Simulation summary

Formula; Space group; Theory; μ_e from full e–ph matrix elements [cm2/V·s]
luzonite Ga3AlAs4; P-43m; full matrix elements in PBEsol, on HSE06's bands; 5600